[r2SCAN+rVV10] W2TeSe3 [No. 6]: net magnetization = 0.00 μB/atom